DFT results

crystal, space group, system, functional, result
Ca4BiTe2I, I4/mmm, "(100) surface, 12.7 Å film", DFT-HSE06, ⟨dNN⟩ 3.137 angstrom; slab thickness between the outermost nuclei 10.03 angstrom; shortest nearest-neighbor distance 3.067 angstrom
Ta3NbV2C3, Cm, "neutral Ta vacancy (site 3 of 3), 27-atom cell", r2SCAN+SOC, density of states within about 0.4 eV of the Fermi energy 0.485 states/eV per atom
Al4PtCo2Ru, "R-3m, No. 166", -, MACE-MPA-0 (machine-learned potential), "elastic stiffness constant C44 72.15 GPa; isotropic Poisson ratio (VRH) 0.309; aggregate compressional wave velocity VP 5.905 km s⁻¹; speed of sound (shear waves, polycrystal) 3.103 km s⁻¹; θD from elastic constants 440.9 K"
(0 1 0) HfIn2SiO7 surface, "Cm, No. 8", 4.4 Å thin film, DFT-HSE06, theoretical VBM–CBM gap 3.68 eV